First-principles data

compound  space group  system  experimental value  theory  remark  result
Ca3NiVO6  R-3c  -  -  GGA-PBEsol  doubtful  formation energy -2.5 eV atom⁻¹
Co3Cu3Sn2  Pm  -  -  MACE-MPA-0 (machine-learned potential)  doubtful: it relaxed to a cell whose proportions differ from the given one's by over 8%  formation energy 0.1 eV atom⁻¹
Br5Cs2HfI  I4mm, No. 107  +2% (110) biaxial strain, out-of-plane dimension fixed  -  sX-LDA  -  computed energy band gap 3.3 eV
Hf3Fe2Ni  P4/mmm  -  -  LDA  -  computed energy band gap 0.0 eV
CdS  R3m, No. 160  -  CdS (phase not stated): band gap = 2.4 eV (bulk macrocrystals)  LDA  -  computed energy band gap 1.2 eV
Co4MnNi4  I4/mmm, No. 139  -  -  LDA  -  density of electronic states g(E) within roughly 0.2 eV on either side of the Fermi level 1.515 states/eV per atom; spin polarization ratio near the Fermi energy -28.03 %; maximum local spin moment 2.515 μB
AgK5O2Se  P4/mmm, No. 123  uniaxial ε_[001] = +2%, ε⊥ = 0  -  GGA-PBEsol  -  energy relative to the unstrained structure 1.928 meV per atom; stress along the uniaxial loading direction (positive for tension) 1.113 GPa
NSbSe  P2_1/c, No. 14  +2% (001) biaxial strain  -  HSE06+D3(BJ)  -  computed lowest direct bandgap 1.827 eV
MnPd2Pt9  P4/mmm  -  -  HSE  doubtful  formation energy -0.3 eV atom⁻¹
Ca2GaO6Ta  I4/m, No. 87  -  Ca(Ga0.5Ta0.5)O3 (alloy, perovskite): static permittivity = 25 (ceramic, microwave frequency)  GGA-PBEsol  -  static relative permittivity 37
CaNi2Sb2O4Se2  I4/mmm  -1.2% uniaxial strain along [110]  -  rev-vdW-DF2  -  volume 16 A^3/atom
PtB  I41/amd  -  -  HSE  -  formation energy 0.1 eV atom⁻¹
CaMgRb2Sb2  P-4m2, No. 115  -  -  r²SCAN  -  volume 38 A^3/atom
Hf2O8TiZr  P-42m, No. 111  -0.5% (001) biaxial strain  -  r²SCAN  -  average electron effective mass 2.07 m₀
Na6CdSn2  C2/m  at 2 GPa  -  r²SCAN  -  density of electronic states g(E) within roughly 0.2 eV on either side of the Fermi level 0.087 states/eV per atom
K7NaO4  Imm2, No. 44  -  -  DD-RSH-CAM  -  computed energy band gap 3.2 eV